{"compound": "NaLiCdTiO4", "space_group": "No. 82", "system": "under biaxial strain of +3% in the (001) plane, other dimensions fixed", "method": "r²SCAN", "mean nearest-neighbour (NN) spacing [Å]": 1.980, "shortest center-to-vertex distance in the Li coordination polyhedron [Å]": 2.079, "maximum distance from Li to its first-shell neighbors [Å]": 2.079}
{"compound": "CuPd", "space_group": "No. 156", "system": "cell parameters taken from RhPd", "method": "r²SCAN", "mean nearest-neighbour (NN) spacing [Å]": 2.640, "average distance from the Cu site to its 12 nearest neighbors [Å]": 2.682}
{"compound": "MoPd4", "space_group": "No. 87", "system": "under biaxial strain of +3% in the (001) plane, other dimensions fixed", "method": "r²SCAN", "mean nearest-neighbour (NN) spacing [Å]": 2.755, "shortest center-to-vertex distance in the Pd coordination polyhedron [Å]": 2.754, "maximum distance from Pd to its first-shell neighbors [Å]": 2.961}
{"compound": "YSc2InN4", "space_group": "No. 25", "system": "under biaxial strain of +2% in the (010) plane, other dimensions fixed", "method": "r²SCAN", "mean nearest-neighbour (NN) spacing [Å]": 2.310, "shortest center-to-vertex distance in the Sc coordination polyhedron [Å]": 2.286, "maximum distance from Sc to its first-shell neighbors [Å]": 2.333}
{"compound": "zinc-blende AlAs", "space_group": "F-43m", "system": "+3% uniaxial strain along [110], other dimensions held", "method": "r²SCAN", "mean nearest-neighbour (NN) spacing [Å]": 2.471, "shortest center-to-vertex distance in the As coordination polyhedron [Å]": 2.471, "maximum distance from As to its first-shell neighbors [Å]": 2.496}
{"compound": "SrCuSi", "space_group": "P4/nmm", "system": "on the lattice of SrIrSi", "method": "r²SCAN", "mean nearest-neighbour (NN) spacing [Å]": 2.656, "average distance from the Cu site to its 4 nearest neighbors [Å]": 2.389}
{"compound": "ordered Sc0.25In0.25Al0.5N", "space_group": "No. 115", "system": "under biaxial strain of +2.4% in the (100) plane, other dimensions fixed", "method": "r²SCAN", "mean nearest-neighbour (NN) spacing [Å]": 2.001, "shortest center-to-vertex distance in the N coordination polyhedron [Å]": 1.938, "maximum distance from N to its first-shell neighbors [Å]": 2.180}
{"compound": "MoAl", "space_group": "No. 8", "system": "cell parameters taken from VAl", "method": "r²SCAN", "mean nearest-neighbour (NN) spacing [Å]": 2.625, "average distance from the Mo site to its first coordination shell [Å]": 2.753}